Computed values

The (11-20) surface of N1 Np2 Sb1 (R-3m) (film 6.7 angstroms in thickness) was studied in PBEsol+SOC, where its work function Φ equals 3.3 eV.
Within DFT (r2SCAN), a neutral Ba interstitial in BaOsCoO6 (P312) (27-atom cell) is found to have a total magnetic moment per cell of 3 μ_B and a largest atomic spin magnetic moment of 0.862 μ_B.